trigonal ZrSnSe2Te2 (space group P-3m1, No. 164) | PET-OMAD-S (machine-learned potential) (remark: doubtful: it includes the strain energy of another functional's geometry) | energy of formation -0.62 eV per atom
monoclinic CoNi2Se4 (space group C2/m, No. 12) | DFT (PBEsol) | volume 15.6 Å³ per atom
trigonal Ni2PtAl3 (space group P3m1, No. 156), -1% biaxial strain in the (10-10) plane | r2SCAN+SOC | density of states within about 0.2 eV of the Fermi level 0.454 states/eV per atom
trigonal RbCdBiBr6 (space group P312, No. 149) | PET-OMAD-S (machine-learned potential) (remark: without LO-TO splitting) | top optical phonon 159 cm⁻¹
cubic Ca2ZnSi (space group Fm-3m, No. 225) | PET-OMat-S (machine-learned potential) | lowest optical phonon at the zone centre (negative if imaginary) 100.9 cm⁻¹
orthorhombic Li4FeAs2 (space group Immm, No. 71) | DFT (LDA) | density of states within about 0.2 eV of the Fermi level 0.499 states/eV per atom | spin polarisation near the Fermi level -37.86 % | shear modulus (Hill average) 5.49 GPa | Young's modulus (Hill average) 14.73 GPa | largest spin moment on one atom 2.497 μB | magnetocrystalline anisotropy (positive for an easy axis) 0.283 meV/atom
tetragonal BeHg4Se5 (space group I-4, No. 82), +0.8% biaxial strain in the (100) plane | DFT (r2SCAN) | lattice constant c 6.042 Å | density 7.507 g/cm³ | mean distance to the nearest neighbour 2.466 Å | shortest distance from Be to its first shell of neighbours 2.259 Å | longest distance from Be to its first shell of neighbours 2.262 Å | strain normal to the (100) plane -1.024 %
tetragonal MnFe3Te4 (space group P-42m, No. 111) | SevenNet-0 (machine-learned potential) | energy of formation 0.12 eV per atom
tetragonal LaOF (space group P4/nmm) | PET-OMat-S (machine-learned potential) | lowest optical phonon at the zone centre (negative if imaginary) 117.4 cm⁻¹
tetragonal Co2Al3 (space group I4/mmm, No. 139), at 3 GPa | PET-OMat-S (machine-learned potential) | volume 12.2 Å³ per atom
tetragonal Sc5Ir4Ga (space group P4/mmm, No. 123) | DFT (PBEsol) | volume 16.6 Å³ per atom
tetragonal Nb2MoRu4Ag (space group P4/mmm, No. 123), -2% biaxial strain in the (001) plane | rSCAN | density of states within about 0.2 eV of the Fermi level 0.805 states/eV per atom
SnGe4C (space group Cm), -0.5% uniaxial strain along [001] | PET-OMAD-S (machine-learned potential) | volume 20.1 Å³ per atom
orthorhombic HfZr3O8 (space group C222, No. 21), on the lattice of HfTi3O8 | DFT (r2SCAN) | mean electron mass 0.52 electron masses
monoclinic Ag2Sb2MnSe6 (space group C2/m, No. 12) | DFT (PBEsol) | density of states within about 0.4 eV of the Fermi level 0.335 states/eV per atom | spin polarisation near the Fermi level 45.03 % | shear modulus (Hill average) 20.73 GPa | Young's modulus (Hill average) 55.13 GPa | largest spin moment on one atom 3.423 μB | Poisson's ratio (Hill average) 0.329
orthorhombic Ti2Ni3 (space group Cmcm, No. 63) | vdW-DF (remark: doubtful: it includes the strain energy of another functional's geometry) | energy of formation -0.41 eV per atom